First-principles data

| compound | symmetry | functional | volume [Å³ per atom] |
|---|---|---|---|
| Y3SeO7 | C2221 | r²SCAN | 13 |
| ordered Cs0.5Rb0.5PdO2 | Amm2 | r²SCAN | 23 |
| Cu4Au3In | Pmma | r²SCAN | 15 |
| Cd3O2 | Cc | r²SCAN | 17 |
| GaAuLa4N | Cmcm | r²SCAN | 28 |
| Cm(OH)2Br | P21/m | r²SCAN | 13 |
| Ti3RhAl2N | Fd-3m | r²SCAN | 13 |
| VCoO3 | P-1 | r²SCAN+U | 10 |